Calculated properties

Crystal; Symmetry; Functional; Lowest zone-center optical phonon frequency from r2SCAN (imaginary modes shown as negative) [cm^-1]; r2SCAN maximum zone-center phonon frequency without the nonanalytic correction [cm^-1]; ω_min at cell-doubling q-points (r2SCAN, negative if imaginary) [cm^-1]; r2SCAN most negative phonon frequency (0 if no imaginary modes) [cm^-1]; Maximum phonon energy ħω_max (r²SCAN) [cm^-1]; r²SCAN mean phonon frequency [cm^-1]
ZrTaP; Pnma, #62; r2SCAN, harmonic; 109; 373; 60; 0; 381; 218
In₂TeSe₄; I4/m, #87; r2SCAN, harmonic; 53; 240; 31; 0; 242; 124